Crystal	Symmetry	Case	Method	Remark	Result
antiperovskite ZnCNi3	-	-	r2SCAN	-	density of states within about 0.2 eV of the Fermi energy 0.780 states/eV per atom
SrMn2BiO6	I4mm	uniaxially strained by -3.6% along [100]	r2SCAN	-	density of states within about 0.2 eV of the Fermi energy 0.111 states/eV per atom; spin polarization P close to the Fermi level 100 %; maximum spin magnetic moment on a single atom 2.969 Bohr magnetons; ΔE vs. the undeformed cell 12.21 meV per atom; uniaxial tensile stress (negative in compression) -9.711 GPa
HfMoCSi	R3m	-	PBEsol	-	density of states within about 0.2 eV of the Fermi energy 0.415 states/eV per atom; mean carrier speed at the Fermi energy 3.676 10⁵ m/s
AuAg3In	R3m	-3% isotropic strain within the (0001) plane	LDA	-	density of states within about 0.2 eV of the Fermi energy 0.263 states/eV per atom
Fe4CoNi3	I4/mmm	uniaxially strained by +3% along [001]	PBEsol	-	density of states within about 0.2 eV of the Fermi energy 0.898 states/eV per atom; spin polarization P close to the Fermi level -32.75 %; maximum spin magnetic moment on a single atom 2.443 Bohr magnetons; ΔE vs. the undeformed cell 4.543 meV per atom; uniaxial tensile stress (negative in compression) 4.769 GPa
YTaAg3Ga3	P-4m2	+0.5% isotropic strain within the (110) plane	r2SCAN	doubtful	density of states within about 0.2 eV of the Fermi energy 0.452 states/eV per atom
In4Sb3N	P-43m	-	PBEsol	-	density of states within about 0.2 eV of the Fermi energy 0.435 states/eV per atom
AuAgIn	P6_3/mmc	-	LDA	-	density of states within about 0.2 eV of the Fermi energy 0.231 states/eV per atom